compound & system & method & remark & log10 of an upper bound on the high-pressure rate constant in s⁻¹ (200 °C) & log10 of an upper bound on the high-pressure rate constant in s⁻¹ (300 °C) & log10 of an upper bound on the high-pressure rate constant in s⁻¹ (400 °C) \\
\hline
gas-phase reaction ZrCl3(NMe2) → ZrCl3 + NMe2 & - & a collision-limit estimate on PBE0-D3(BJ) & not checked against measurements & -21.3 & -14.3 & -9.4 \\
gas-phase reaction IrI2 → IrI + I & - & a collision-limit estimate on PBE0-D3(BJ) & not checked against measurements; spin-orbit coupling is treated only roughly & -15.1 & -9.5 & -5.6 \\
gas-phase reaction Si(NMe2)3(dmp) → Si(NMe2)3 + dmp & dmp: 3-dimethylaminopropyl & a collision-limit estimate on CCSD(T)//PBE0-D3(BJ) & not checked against measurements & -19.6 & -12.3 & -7.2 \\
the gas-phase reaction Ge(OEt)2 → Ge(OEt) + OEt & - & a collision-limit estimate on CCSD(T)//PBE0-D3(BJ) & not checked against measurements & -23.2 & -15.7 & -10.4 \\
gas-phase reaction PMe2(OSiMe3) → PMe2 + OSiMe3 & - & a collision-limit estimate on r²SCAN-D4//PBE0-D3(BJ) & not checked against measurements & -23.2 & -15.7 & -10.4 \\
the gas-phase reaction ZnCl(OtBu) → Zn(OtBu) + Cl & - & a collision-limit estimate on ωB97M-V//PBE0-D3(BJ) & not checked against measurements & -31.8 & -23.3 & -17.3 \\
the gas-phase reaction SiMe3(nPr) → SiMe3 + nPr & - & a collision-limit estimate on ωB97M(2)//PBE0-D3(BJ) & not checked against measurements & -21.8 & -14.5 & -9.3 \\
gas-phase reaction SeHMe → SeMe + H & - & a collision-limit estimate on ωB97M(2)//PBE0-D3(BJ) & not checked against measurements & -18.9 & -12.8 & -8.5 \\